First-principles data

formula & system & functional & remark & result \\
\hline
amorphous SiO2 with 4.1 OH/nm² & reaction O-H* + MoO2Cl2 → O-MoO2Cl* + HCl at a full inhibitor layer of methanesulfonic acid (bound by MeSO3H + OH* → CH3SO3* + H2O; 3.4 per nm²), less one molecule per cell,, 1.45 nm² cell, gas at 10 Pa & transition-state theory on optB88-vdW//r²SCAN+rVV10 & not checked against measurements; one patch of a glass that a learned potential made; the slab has a lower form; with estimated vibrations & Arrhenius activation energy of the reaction from the adsorbed state (400 °C) 0.93 eV; log10 of the rate constant of the reaction from the adsorbed state in s⁻¹ (400 °C) 4.6; log10 of the reverse rate constant in s⁻¹ (400 °C) 12.7; log10 of the reaction probability per collision (400 °C) -6.7 \\
amorphous HfO2 with 6.7 OH/nm² & reaction O-H* + HfCp(NMe2)3 → O-Hf(C5H5)(NMe2)2* + HNMe2 (HfCp(NMe2)3 = (cyclopentadienyl)tris(dimethylamido)hafnium) at a full inhibitor layer of trichloro(propyl)silane (bound by Si(nPr)Cl3 + H* → SiC3H7Cl2* + HCl; 2.5 per nm²), 1.19 nm² cell, gas at 10 Pa & transition-state theory on optB88-vdW//r²SCAN+rVV10 & not checked against measurements; a higher saddle may lie on the way; a spectator ligand has slipped on or left its metal; an unconfirmed saddle; one patch of a glass that a learned potential made; with estimated vibrations & Arrhenius activation energy of the reaction from the adsorbed state (250 °C) 2.62 eV; log10 of the rate constant of the reaction from the adsorbed state in s⁻¹ (250 °C) -17.2; log10 of the reverse rate constant in s⁻¹ (250 °C) 8.2; log10 of the reaction probability per collision (250 °C) -27.0 \\